Zn(C2H5)2* dissociation into Zn(C2H5)* and C2H5* on Zn-precovered Ru(0001) (15.7 Zn/nm²), slab cell with a surface area of 1.02 nm² / harmonic transition-state theory on RPBE//rev-vdW-DF2 (remark: may be too fast, as any rise to the separated fragments isn't counted) / log10 of the reactive sticking probability at 300 °C -11.3
dissociation of adsorbed (CH3)2NNH2 into adsorbed CH3N(CH2)NH2 and H on (CH3)3CN-precovered Mo(110) (2.9 (CH3)3CN per nm²), slab cell with a surface area of 1.75 nm² / harmonic transition-state theory on rev-vdW-DF2 (remark: this method missed its lab check on clean surfaces' barriers; any barrier to entering the layer is left out; may be too fast, as any rise to the separated fragments isn't counted) / log10 of the probability of reaction per impinging gas molecule at 300 °C, provided the layer does not block it -4.1